strontium metatantalate [C2/m, #12] (600 K) was studied in r2SCAN meta-GGA, where its median v_g of heat-carrying phonons along the κ_max direction equals 2.2 km s⁻¹ and its median relaxation time of heat-carrying phonons along the highest-κ direction equals 4.4 ps.

orthorhombic silicon diarsenide [Pbam, #55] (300 K) was studied in r²SCAN+rVV10, where its median group velocity v_g of the heat carriers in the most thermally resistive direction equals 0.88 km s⁻¹ and its median lifetime of heat-carrying phonons along the direction of lowest thermal conductivity equals 54 ps.

In2Mg2Te5 [P-3m1, #164] (300 K) was studied in r²SCAN+rVV10, where its median v_g of heat-carrying phonons along the κ_max direction equals 1.3 km s⁻¹ and its median relaxation time of heat-carrying phonons along the highest-κ direction equals 11 ps.

Pt2CrSe6 [C2/m] (at 600 K) was studied in r²SCAN+rVV10, where its median v_g of heat-carrying phonons along the κ_max direction equals 1.8 km s⁻¹ and its median relaxation time of heat-carrying phonons along the highest-κ direction equals 8.7 ps.

La2NTeF [I-4m2, #119] (600 K) was studied in r2SCAN meta-GGA, where its median group velocity v_g of the heat carriers in the most thermally resistive direction equals 1.9 km s⁻¹ and its median lifetime of heat-carrying phonons along the direction of lowest thermal conductivity equals 7.0 ps.

NiCoTe2O6 [C2, #5] (600 K) was studied in r²SCAN+U, where its median v_g of heat-carrying phonons along the κ_max direction equals 1.8 km s⁻¹ and its median relaxation time of heat-carrying phonons along the highest-κ direction equals 3.4 ps.

Within r²SCAN+rVV10, KPt2Se3 [R-3m] (at 600 K) is found to have a median group velocity v_g of the heat carriers in the most thermally resistive direction of 0.82 km s⁻¹ and a median lifetime of heat-carrying phonons along the direction of lowest thermal conductivity of 19 ps.

CrCoSe2 [Pmm2, #25] (300 K) was studied in r²SCAN+rVV10, where its median group velocity v_g of the heat carriers in the most thermally resistive direction equals 1.1 km s⁻¹ and its median lifetime of heat-carrying phonons along the direction of lowest thermal conductivity equals 55 ps.

IrRhBaO6 [P312, #149] (300 K) was studied in r2SCAN meta-GGA, where its median group velocity v_g of the heat carriers in the most thermally resistive direction equals 1.4 km s⁻¹ and its median lifetime of heat-carrying phonons along the direction of lowest thermal conductivity equals 12 ps.

platinum(IV) sulfate [C2/m, #12] (300 K) was studied in r²SCAN+rVV10, where its median v_g of heat-carrying phonons along the κ_max direction equals 2.7 km s⁻¹ and its median relaxation time of heat-carrying phonons along the highest-κ direction equals 6.3 ps.

chromium antimony triselenide [Pnma, #62] (600 K) was studied in r²SCAN+rVV10, where its median group velocity v_g of the heat carriers in the most thermally resistive direction equals 1.3 km s⁻¹ and its median lifetime of heat-carrying phonons along the direction of lowest thermal conductivity equals 11 ps.

AlBiO3 [R-3, #148] (300 K) was studied in r²SCAN+rVV10, where its median v_g of heat-carrying phonons along the κ_max direction equals 2.2 km s⁻¹ and its median relaxation time of heat-carrying phonons along the highest-κ direction equals 28 ps.